Simulation summary

Crystal & Symmetry & Functional & Result \\
\hline
tetragonal MnFeAs & P4/nmm & DFT (r2SCAN) & mean Bader charge (Mn) 0.84 e; mean Bader charge (Fe) 0.32 e; mean Bader charge (As) -1.16 e \\
monoclinic CuZn(OH)$_{3}$Cl & #11 & hybrid DFT (HSE06) & sizes of the largest moments within atomic spheres (Cu) 0.76 μB \\
rhombohedral LiIrF$_{6}$ & #148 & DFT (r2SCAN) & gap slope with pressure -4.2 meV/GPa; calculated gap slope with log volume 0.08 eV; calculated least direct gap slope with log volume 0.29 eV; log moment slope with log volume 0.03; hydrostatic bulk modulus 19.5 GPa \\
monoclinic CsTlSnSe$_{3}$ & #12 & r2SCAN+rVV10 & field gradient Vzz (Sn) 10.5 ×10²¹ V/m²; field gradient's asymmetry (Sn) 0.82 \\
tetragonal Y$_{2}$Rh$_{4}$Ge$_{3}$Sb & #115 & DFT (r2SCAN) & width of hyperbolic range 0.00 eV; mean interband ε2 from 800 to 2500 nm 38 \\
triclinic TlC$_{4}$O$_{2}$F$_{2}$ & #2 & hybrid DFT (HSE06) & calculated band gap 4.04 eV \\
monoclinic Li$_{2}$NiMn(PO$_{4}$)$_{2}$ & #11 & hybrid DFT (HSE06) & sizes of the largest moments within atomic spheres (Mn) 4.24 μB; sizes of the largest moments within atomic spheres (Ni) 1.74 μB \\
monoclinic Sc$_{6}$GaTe$_{3}$S$_{2}$ & #12 & DFT (r2SCAN) & nearest neighbours (Sc–S) 2.65 Å; nearest neighbours (Sc–Ga) 2.66 Å; nearest neighbours (Sc–Te) 2.97 Å \\
orthorhombic Ca$_{2}$MnWN$_{4}$ & #31 & DFT (r2SCAN) & electron effective mass 1.90 m_e \\
BaSrYSbO6 & F-43m & DFT (r2SCAN) & mean Bader basin volume (Ba) 22.5 Å³; mean Bader basin volume (Sr) 18.0 Å³; mean Bader basin volume (Y) 11.6 Å³; mean Bader basin volume (Sb) 8.6 Å³; mean Bader basin volume (O) 14.3 Å³ \\
monoclinic Fe$_{3}$Ni$_{6}$Al & #11 & DFT (r2SCAN) & magnetic moment 1.21 μB/atom \\
orthorhombic Sc$_{2}$ZrGa$_{4}$ & #71 & DFT (r2SCAN) & formation energy -0.64 eV/atom \\